crystal & case & method & remark & result \\
\hline
film of aluminum on InAlP$_{2}$(001) & - & r²SCAN & - & interface energy 0.80 J/m² \\
film of ZrVSi on SiGe(110) & - & r2SCAN with HSE06 band edges & this method failed its lab check & electron barrier 0.58 eV; hole barrier 0.45 eV \\
interface of β-Al$_{0.75}$In$_{0.5}$Ga$_{0.75}$O$_{3}$ with β-Al$_{1.25}$In$_{0.25}$Ga$_{0.5}$O$_{3}$, ($\bar{2}$01) orientation, at the in-plane lattice constant of β-Ga$_{2}$O$_{3}$ & - & a dielectric-dependent hybrid with spin–orbit coupling & this method failed a lab check: barrier for holes & hole barrier from the first layer into the second 0.439 eV \\
copper aluminum diselenide (101) [I$\bar{4}$2d] on top of copper indium sulfide (101) [I$\bar{4}$2d], coincidence cell 3 & - & r2SCAN+rVV10 & this method missed its lab check & valence offset (film less substrate) -0.29 eV; conduction offset (film less substrate) 0.88 eV \\
indium(101)/PtCoO$_{2}$(11$\bar{2}$0) stack & - & r2SCAN+rVV10 & - & spacing 1.89 Å \\
bismuth selenide/tin monosulfide bilayer & - & r2SCAN+rVV10 with HSE06 band edges & unreliable, as it has next to no gap; this method failed a lab check: barrier for holes & hole barrier from the lower sheet into the upper 0.989 eV \\
film of VPt$_{3}$ on 4H-SiC(000$\bar{1}$) & - & r²SCAN & - & interface energy 0.62 J/m² \\
gallium impurity on the Si site at the 4H-SiC(0001)/Ti$_{3}$SiC$_{2}$(0001) interface & impurity sheet density 3.05×10¹⁴ cm⁻² & HSE & the reference site may not be converged; a lone dopant may differ; an idealized interface; the same calculation in r2SCAN failed its lab check on Si and Ge & segregation energy (from the interior of 4H-SiC) -1.30 eV; segregation energy (from the interior of Ti3SiC2) 1.34 eV; partition energy (inside Ti3SiC2 less inside 4H-SiC) -2.64 eV \\
2L-TiNI & - & r2SCAN+rVV10 & - & work of separation 0.275 J/m²; shear stiffness 16.2 GPa/nm; gap between the layers' outermost nuclei 3.253 Å \\
YB12 on AlGaN2(0001) & - & r2SCAN with HSE06 band edges & this method failed its lab check & electron barrier 0.59 eV; hole barrier 3.59 eV \\
film of Ti$_{2}$AlC on Ga$_{2}$AsSb(110) & - & r2SCAN with HSE06 band edges & this method failed a lab check: a barrier's change between two contacts on one III–V crystal; this method failed a lab check: a barrier's change between two nitrides or other such compounds on Si or Ge & electron barrier 0.01 eV; hole barrier 0.40 eV \\
CaLu/amorphous alumina gate stack & - & r2SCAN with HSE06 band edges & a learned potential made the glass; doubtful & hole barrier 5.117 eV \\